crystal; symmetry; system; functional; remark; result
platinum dialuminide; No. 225; diffusion of interstitial F; r²SCAN; "not checked against measurements; the lowest interstitial has a host atom off its site, which may take a high barrier to reach; in the undisturbed crystal it would dissolve less, bind to vacancies more strongly and perhaps move faster; an unconverged hop may be higher; reaching this path from the most stable site may cost more"; "activation barrier for 3D migration neglecting zero-point vibrational energy 0.89 eV; migration energy for three-dimensional diffusion including zero-point energy 0.88 eV"
hexagonal boron nitride; -; N-on-B antisite defect adjacent to interstitial H (N_B–H_i), at the measured lattice, charge -2, spin 1/2, about C1 symmetry, nucleus: B with 4 N at 1.53 to 1.56 Å, 1.56 Å from the atom with the most spin; HSE06; in a test radical the isotropic part was over 25% off the all-electron value; "boron-11 hyperfine tensor eigenvalue closest to zero -8.71 MHz; boron-11 HFC principal value (second largest in magnitude) -14.2 MHz; largest-magnitude principal value of the ¹¹B hyperfine tensor -15.2 MHz; core-polarization correction to the ¹¹B Fermi-contact hyperfine coupling 1.67 MHz"
TiSi2(001) (Strukturbericht C54, clean surface); -; "C atom (in C2H6N; bonded to 3 H and N; one of 2 alike) of reacted ZrCp(NMe2)3 (split into C9H17N2Zr (on Si and Ti) and C2H6N (on Ti)), surface concentration Γ = 0.64 nm⁻²"; r2SCAN on r2SCAN+rVV10 geometries; "the thin slab distorts; the surface is metastable, as it has a lower form; other products may be lower"; "ground-state q_Bader(C) 0.32 e; C Bader charge (core-hole state, incl. hole charge) -0.79 e; core-hole-induced increase in the adsorbate's Bader electron count (overestimates CT) 0.54; max–min spread in initial-state C 1s chemical shifts among like atoms 0.20 eV"
a-InGaO (In:Ga = 2:1); -; O atom (bonded to 2 In and 2 Ga at 1.91 to 2.32 Å), non-defective cell, melt-quench realization 7; HSE06 on r2SCAN geometries; "such values missed their lab check; a learned potential made the glass"; NQCC C_Q for ¹⁷O 2.81 MHz
*N2H4 → *NH2NH + *H on CH2CHCH2*-precovered Ir(111), 2.9 CH2CHCH2* nm⁻²; -; surface cell area 1.03 nm²; rev-vdW-DF2; -; "nitrogen-hydrogen distance in the activated complex (bond being broken) 1.42 Å; modulus of the imaginary harmonic frequency of the transition structure on a rigid slab 1132 1/cm; Q_ads^TS (Bader, net) 0.01 e; zero-point vibrational energy correction to the forward reaction barrier -0.20 eV"
the aqueous cleavage of the Si-O bond of SiH2(SiH3)-OH (a cluster model of silicon) by F⁻; -; 3 further explicit waters, etchant at 1 mol/L, associative path; r2SCAN-D4/SMD//B3LYP-D4; "this method missed its lab check; no saddle was found, so a constrained structure stands in for it; in ωB97M-V/SMD it lies below a neighboring minimum, so is no barrier from that side"; relative Gibbs energy of TS2 (Si-O cleavage and H transfer, 25 °C, separated reactants = 0) 75.8 kJ/mol
P-site vacancy with H added, near the interface of pseudomorphic In0.5Ga0.5As on InP(001); -; 2.3 Å deep in InP, measured from interface 1; HSE06; one site in one model; "M_tot (spin) for charge state -2 0.00 Bohr magnetons; H–In bond length, the shortest bond of the H atom, in charge state -2 1.740 Å; atomic charge of H in the intrinsic atomic orbital basis, charge state -2 -0.15 e"
gaseous Fe(dmbd)(CO)3; -; name: tricarbonyl(2,3-dimethylbutadiene)iron; B2GP-PLYP-D3(BJ)//ωB97X-D3(BJ); "not checked against measurements; the double hybrid and the other functionals disagree; spin-contaminated"; "EA (adiabatic, to the rearranged anion) -0.79 eV; E(neutral) − E(anion) at the rearranged anion geometry 1.12 eV"
gaseous SnCl3(NHMe); -; name: trichloro(methylamido)tin; CCSD(T)//ωB97X-D3(BJ); "not checked against measurements; the ion is at best metastable"; ionization energy (adiabatic) 8.94 eV
ordered AlSb0.75As0.25; No. 215; Cd-for-Al substitution (CdAl), alloy with ordered site occupancies; r2SCAN+rVV10; -; Bader charge on Cd for defect charge state q = -1 0.36 e
HCOOH on the (321) surface of molybdenum precovered with 6.3 bromine atoms per nm²; -; surface cell area 1.11 nm²; rev-vdW-DF2; this method missed its lab check on clean surfaces; "ΔE_ads (negative for stable adsorption) -0.91 eV; shift in adsorption energy vs. the clean surface (positive if weaker) 0.86 eV"
AlN2Ti; No. 141; sulfur trapped by the titanium vacancy, S-N coordination number 2, one Al leaves its site to form the antisite Al_Ti; PBEsol on rescaled r2SCAN geometries; "not checked against measurements; the small cell strains the interstitial, raising its energy; the lone vacancy reconstructs, with one Al atom moved from its own site to a site of Ti"; "interstitial S–vacancy binding energy without zero-point correction (positive = attractive) 1.69 eV; zero-point-corrected vacancy binding energy E_bind of interstitial S (ZPE from r2SCAN, positive when binding is favorable) 1.69 eV"
surface reaction (CH3)2NNH2* → CH3N(CH2)NH2* + H* over Ru(0001) at a chd coverage of 1.9 per nm²; -; 1.59 nm² cell, chd: 1,3-cyclohexadiene; rev-vdW-DF2; this method missed its lab check on clean surfaces' barriers; ETS − EIS, with the adsorbed reactant as initial state 0.54 eV
amorphous In-Ga-Zn oxide (In:Ga:Zn = 1:4:1); -; "O atom (bonded to 2 In and 1 Ga; to 2 In and 2 Ga without the defect; 2.90 Å from the defect) at an O vacancy (charge +2; the missing O was bonded to 1 In, 2 Ga and 1 Zn; nearest metals In at 2.4 Å, Ga at 2.5 Å, Zn at 2.7 Å, Ga at 2.8 Å and Zn at 3.2 Å)"; LAK on r2SCAN geometries; "such values missed their lab check; a learned potential made the glass; includes a lasting rearrangement of the glass"; NQCC C_Q for ¹⁷O 4.54 MHz
N on O's site with added H near the interface of amorphous SiO2 on amorphous InGaZnO4; -; 1.3 Å into the amorphous InGaZnO4 from interface 1; HSE06; "one site in one model; the passivant doesn't stay bonded at the defect"; "M_tot (spin) for charge state +3 1 Bohr magnetons; Hirshfeld spin moment of the N atom carrying the most spin, charge state +3 0.52 Bohr magnetons"
dissociation step *Ti(CH3)Cl2 → *TiCl2 + *CH3 on the (0001) facet of Ti5Si3 terminated by both Si and Ti; -; -; rev-vdW-DF2; the program warned about an electronic state; "titanium-carbon distance in the activated complex (bond being broken) 2.58 Å; modulus of the imaginary harmonic frequency of the transition structure on a rigid slab 103 1/cm; Q_ads^TS (Bader, net) -0.81 e; zero-point vibrational energy correction to the forward reaction barrier -0.02 eV"